Task: estimate the PBEsol result for La2TeS (P63/mmc).
Answer: atomic volume 28.5 Å3/atom

Q: What does PET-MAD-S 1.6 (machine-learned potential) give for KHg<sub>2</sub>AlS<sub>4</sub> (I222)?
A: The atomic volume is 26.1 Å3/atom.

Q: What does r2SCAN give for K<sub>3</sub>Ta<sub>2</sub>BiO<sub>9</sub> (P-3m1) (+2.25% biaxial strain in the (0001) plane)?
A: The atomic volume is 13.6 Å3/atom.

Task: estimate the r2SCAN+D3(BJ)-ATM result for VAgSi<sub>2</sub> (P4/mmm).
Answer: atomic volume 14.5 Å3/atom

Q: What does r2SCAN give for Na<sub>2</sub>BeGeSeS<sub>3</sub> (P1)?
A: The atomic volume is 21.5 Å3/atom.

Task: estimate the r2SCAN result for TiIrRuCu (Pmmm).
Answer: atomic volume 13.5 Å3/atom

Q: What does MACE-MPA-0+D3(BJ) (machine-learned potential) give for CaMgVI<sub>6</sub> (P312) (+2% biaxial strain in the (0001) plane)?
A: The atomic volume is 36.9 Å3/atom.

Task: estimate the r2SCAN result for RbK₃Cu₄O₄ (Imm2).
Answer: atomic volume 21.9 Å3/atom